compound & space group & method & remark & enthalpy of formation [eV atom⁻¹] \\
\hline
cubic rubidium manganese trifluoride & - & r²SCAN & not the ground state; doubtful: it includes the strain energy of another functional's geometry & -3.03 \\
ZnSnAsSb & #9 & PBEsol & - & -0.08 \\
CaMg5Zn2 & Immm & r²SCAN & - & -0.11 \\
Ag$_5$Cu$_4$ & #157 & HSE06 & doubtful: it includes the strain energy of another functional's geometry & 0.09 \\
Zr$_4$V$_3$N$_7$ & #160 & MACE-MPA-0 (machine-learned potential) & - & -1.38 \\
SrPd2Au4 & I4/mmm & r2SCAN-L & doubtful: it includes the strain energy of another functional's geometry & -0.44 \\
Ti4TaRu5 & P4/mmm & HSE06 & doubtful: it includes the strain energy of another functional's geometry & -0.91 \\
Ca$_8$CuNi$_3$ & #6 & PBEsol & - & -0.10 \\